First-principles data

Formula & Symmetry & System & Theory & Vacuum work function [eV] \\
\hline
V$_{11}$Cr & Cmmm, no. 65 & (0 1 0) face, 6.3 Å thick & PBEsol & 4.92 \\
TaRh$_{3}$ & P6$_{3}$/mmc, no. 194 & (0001) face, 11.0 Å thick & PBEsol & 5.02 \\